DFT results

Within MACE-MPA-0 (machine-learned potential), tetragonal CrNi₆Al in P4/mmm is found to have a Hill shear modulus of 98.41 GPa, a modulus of elasticity (Hill average) of 250.5 GPa, a C11 of 273.5 GPa, a C12 of 138.3 GPa, a C13 of 142.7 GPa and a C33 of 259.2 GPa.
Within PET-MAD-S 1.6 (machine-learned potential), rhombohedral Sr₄N₂FI in R3̄m is found to have a Hill shear modulus of 28.24 GPa, a modulus of elasticity (Hill average) of 70.86 GPa, a C11 of 104.5 GPa, a C12 of 30.80 GPa, a C13 of 24.54 GPa and a C33 of 72.56 GPa.
rhombohedral Au₃Cu₂ in R3̄m was studied in PET-OMAD-S (machine-learned potential), where its Hill shear modulus equals 30.48 GPa, its modulus of elasticity (Hill average) equals 85.94 GPa, its C11 equals 220.7 GPa, its C12 equals 153.4 GPa, its C13 equals 121.0 GPa and its C33 equals 204.7 GPa.
trigonal Nb₂Ru in P3̄m1 was studied in PET-OMat-S (machine-learned potential), where its Hill shear modulus equals 83.18 GPa, its modulus of elasticity (Hill average) equals 220.5 GPa, its C11 equals 314.5 GPa, its C12 equals 153.1 GPa, its C13 equals 162.9 GPa and its C33 equals 309.5 GPa.
rhombohedral Mg₃Al₂Se₆ in R3 was studied in PET-OMAD-S (machine-learned potential), where its Hill shear modulus equals 15.21 GPa, its modulus of elasticity (Hill average) equals 39.32 GPa, its C11 equals 48.37 GPa, its C12 equals 20.92 GPa, its C13 equals 20.53 GPa and its C33 equals 66.85 GPa.
Within PET-OMat-S (machine-learned potential), hexagonal ordered GaSb₀.₂₅As₀.₇₅ in P6₃mc (on the lattice of Ga4SbP3) is found to have a Hill shear modulus of 34.74 GPa, a modulus of elasticity (Hill average) of 91.29 GPa, a C11 of 132.9 GPa, a C12 of 66.04 GPa, a C13 of 44.70 GPa and a C33 of 159.1 GPa.
Within PET-OMat-S (machine-learned potential), Ta4Mo2C3 in P3m1 is found to have a Hill shear modulus of 115.5 GPa, a modulus of elasticity (Hill average) of 299.5 GPa, a C11 of 431.7 GPa, a C12 of 133.1 GPa, a C13 of 161.6 GPa and a C33 of 436.1 GPa.
Fe2Mn7 in P-62m was studied in PET-OMat-S (machine-learned potential), where its Hill shear modulus equals 99.04 GPa, its modulus of elasticity (Hill average) equals 247.8 GPa, its C11 equals 304.1 GPa, its C12 equals 104.6 GPa, its C13 equals 84.84 GPa and its C33 equals 335.3 GPa.
rhombohedral NaLiPb₂Cl₆ in R3 (on the lattice of NaLiSn2Cl6) was studied in DFT-r2SCAN, where its Hill shear modulus equals 7.90 GPa, its modulus of elasticity (Hill average) equals 20.71 GPa, its C11 equals 30.15 GPa, its C12 equals 17.28 GPa and its C13 equals 12.20 GPa.
Within DFT-PBEsol, cubic SbGaO₃ in Pm3̄m is found to have a Hill shear modulus of 93.78 GPa, a modulus of elasticity (Hill average) of 241.8 GPa, a C11 of 322.1 GPa, a C12 of 125.7 GPa and a C44 of 90.93 GPa.
Within MACE-MPA-0 (machine-learned potential), tetragonal Gd₂NiAl₄Si₂ in I4/mmm is found to have a Hill shear modulus of 57.78 GPa, a modulus of elasticity (Hill average) of 144.0 GPa, a C11 of 162.2 GPa, a C12 of 54.58 GPa, a C13 of 56.29 GPa and a C33 of 196.3 GPa.
Within MACE-MPA-0 (machine-learned potential), tetragonal Rb₂IrBr₅ in P4/mmm is found to have a Hill shear modulus of 4.92 GPa, a modulus of elasticity (Hill average) of 12.44 GPa, a C11 of 16.37 GPa, a C12 of 0.35 GPa, a C13 of 3.69 GPa and a C33 of 40.46 GPa.